First-principles data

Crystal & Symmetry & Case & Functional & Remark & Result \\
\hline
cubic zinc telluride & - & tin-on-tellurium substitution (Sn$_{\mathrm{Te}}$) & DD-RSH-CAM & - & lowest stable charge state -2 e \\
the reaction CCCHCO* → CHCO* + C2* on W(110) & - & - & harmonic transition-state theory on optB88-vdW//rev-vdW-DF2 & the same calculation in rev-vdW-DF2 missed its lab check on barriers & log10(k$_{f}$/s⁻¹) at 200 °C 4.9; log10(k$_{f}$/s⁻¹) at 300 °C 6.4; log10(k$_{f}$/s⁻¹) at 400 °C 7.4; log10 of the reverse reaction rate per site in s⁻¹ at unit coverages and 300 °C -1.7 \\
diamond cubic Si & Fd-3m & Rh on Si's site, charge 0, spin 1/2, about C3v symmetry, nucleus: Si with 4 Si at 2.35 to 2.36 Å, 5.88 Å from the atom with the most spin, mean of 3 alike & r²SCAN on HSE06 geometries & sensitive to the k-mesh; the isotropic part lacks core polarization & isotropic part of the ²⁹Si hyperfine tensor -8.58 MHz; anisotropic part b of the silicon-29 hyperfine interaction (where A∥ = a + 2b) -1.36 MHz \\
α-aluminium oxide & - & hydrogen interstitial neighboring a nitrogen-on-oxygen substitution (H$_{\mathrm{i}}$–N$_{\mathrm{O}}$), charge -1, spin 1/2, about C1 symmetry, nucleus: N with 4 Al at 1.82 to 1.89 Å, part of the defect, 3.55 Å from the atom with the most spin & DD-PBE0 on HSE06 geometries & this charge is never the stable one & ¹⁴N Fermi contact hyperfine constant -0.13 MHz; nitrogen-14 anisotropic hyperfine parameter (A∥ − a)/2 0.09 MHz; ¹⁴N nuclear quadrupole coupling constant -0.61 MHz; integrated spin magnetization in the atom's Voronoi volume -0.001 electrons \\
one N atom replacing one O atom in amorphous In-Ga-Zn oxide (In:Ga:Zn atomic ratio 1:3:2) & - & E$_{F}$ − E$_{CBM}$ = 0, vs. ½N$_{2}$ and ½O$_{2}$ & r2SCAN & a learned potential made the glass; not checked against measurements, and a related check on crystals missed; a single hole may be bound too weakly & standard deviation of the defect formation energy across sites (q = 0) 0.20 eV \\
vacuum-separated HfO$_{2}$ (001) slab containing 6 cation planes and constructed from the non-centrosymmetric orthorhombic structure (space group Pca2_1) & - & polar direction [001], HF taken up on top and bottom (2 each per 26 Å² cell), faces identified by the polarization of the freshly cut slab & one-shot HSE06 on r²SCAN+rVV10 orbitals and geometries & not checked against measurements; the film left that phase as it relaxed, and what it became depends on the search & surface excess energy per unit area relative to the parent crystal and gaseous HF at 0 K, averaged over both sides -1.049 J/m^2; relative energy ΔE taking the bulk m-phase (P21/c) and isolated HF at 0 K as zero -214.2 meV per cation \\
am-InGaZnO$_{4}$ & - & O atom (neighbours Ga at 1.85 Å (which has 4 O), Zn at 2.05 Å (4 O), Zn at 2.13 Å (5 O), In at 2.15 Å (5 O); 3.01 Å from the defect) at an O vacancy (charge 0; the missing O was bonded to 1 In, 1 Ga and 1 Zn; nearest metals Ga at 1.8 Å, In at 2.1 Å, Zn at 2.4 Å, Ga at 2.8 Å and Ga at 3.2 Å) & r²SCAN with half a core hole & such values missed their lab check; a learned potential made the glass; it may ionize in a larger cell & O K-edge absorption onset shift relative to the same atom without the defect -0.14 eV; O K-edge absorption centroid shift relative to the same atom without the defect -0.08 eV \\
RuAl & Pm-3m & Ni on Al's site & RPBE + defect scattering theory & not checked against measurements & Δρ$_{0}$/c in the dilute limit 7.13 μΩ cm per at.% \\
bare Cu(111) & - & C atom (in CO; bonded to O, and to 3 Cu of the surface) of the adsorbed product of the step Mo(CO)6 → Mo(CO)5* + CO*, coverage 1.14 per nm² & RPBE ΔSCF on r²SCAN+rVV10 geometries & its lab check passed, but had no case like this; the product may have lower forms & C 1s core-level binding energy relative to E$_{F}$ (calibrated against one experimental peak) 285.51 eV \\
gas-phase negative ion formation via e⁻ + CFClBrI → CFClI⁻ + Br & - & - & CCSD(T)//ωB97X-D3(BJ) & not checked against measurements & 0 K thermochemical limit for the reaction 0.14 eV \\
aqueous [Ta(C7H3NO4)(OH)3(H2O)] & - & pentagonal bipyramidal, singlet, ligand bound by 2 carboxyl O and 1 ring N; ligand, in any protonation state: dipicolinate & B3LYP-D4/C-PCM with no outer waters & - & harmonic wavenumber of the highest-frequency mode 3825 1/cm \\
In–O bond-breaking step in the wet etching of In$_{2}$O$_{3}$ (modeled by the In(OH)$_{2}$(H$_{2}$O)-OIn(OH)$_{2}$(H$_{2}$O) cluster) by CH3COOH(aq) & - & 3 additional explicit waters, etchant concentration 1 mol/L, via initial coordination of the entering group to the metal & ωB97M-V/SMD//B3LYP-D4 & this method missed its lab check; the metal has fewer neighbors than in many solids, so may react far more easily than its film; the metal may hold too few waters; ωB97M-V's barriers on metals are below measured ones; forms with a further bridge, which can be much lower, were left out & in vacuo electronic energy contribution to the free energy of activation at 25 °C 37.4 kJ mol⁻¹; continuum solvation contribution to ΔG‡ at 25 °C 8.1 kJ mol⁻¹; ZPE correction to the activation free energy at 25 °C -1.4 kJ mol⁻¹; thermal enthalpy component of the free energy barrier at 25 °C -0.1 kJ mol⁻¹; −TΔ‡S (25 °C) -1.9 kJ mol⁻¹ \\
an isolated pair of neutral Te and Tl atoms & - & lowest electronic state found, relative to the separate atoms & scalar-relativistic Hartree-Fock & not checked against measurements & interaction energy ΔE$_{int}$ at 0.4 Å 9019.3 eV; interaction energy ΔE$_{int}$ at 0.45 Å 6333.5 eV; interaction energy ΔE$_{int}$ at 0.5 Å 4608.9 eV; interaction energy ΔE$_{int}$ at 0.6 Å 2606.3 eV; interaction energy ΔE$_{int}$ at 0.7 Å 1522.6 eV; interaction energy ΔE$_{int}$ at 0.8 Å 924.3 eV \\
Ce-substituted Pca2₁ Hf$_{0.5}$Zr$_{0.5}$O$_{2}$, 6.25% of cation sites & - & (111) layer under equibiaxial strain of +2%, one Hf$_{15}$Zr$_{15}$Ce$_{2}$O$_{64}$ special quasi-random cell, domain-wall-free switching with interchange of spacer and polar sublayers & HSE06 on r²SCAN+rVV10 geometries & another path to the same state is lower & theoretical band-gap energy (at the transition state) 4.10 eV \\
Mg$_{2}$TiIr$_{5}$B$_{2}$ & P4/mbm, no. 127 & cell and coordinates from the r²SCAN meta-GGA & LAK & - & areal ballistic conductance for transport normal to the (001) plane 0.439 ×10¹⁵ S/m²; areal ballistic conductance for transport normal to the (100) plane 0.264 ×10¹⁵ S/m²; areal ballistic conductance for transport normal to the (110) plane 0.251 ×10¹⁵ S/m²; areal ballistic conductance for transport normal to the (101) plane 0.426 ×10¹⁵ S/m²; areal ballistic conductance for transport normal to the (111) plane 0.420 ×10¹⁵ S/m² \\
gaseous RhF2(OH) & - & name: difluoro(hydroxo)rhodium & binary-encounter-Bethe (BEB) theory on Hartree-Fock orbitals with an ωB97M-V threshold & not checked against measurements; Hartree-Fock's electronic state may differ from DFT's & electron-impact ionisation rate coefficient for Maxwellian electrons at kT = 2 eV 3.5e-17 m³/s; electron-impact ionisation rate coefficient for Maxwellian electrons at kT = 3 eV 4.6e-16 m³/s; electron-impact ionisation rate coefficient for Maxwellian electrons at kT = 5 eV 4.6e-15 m³/s; electron-impact ionisation rate coefficient for Maxwellian electrons at kT = 10 eV 3.4e-14 m³/s \\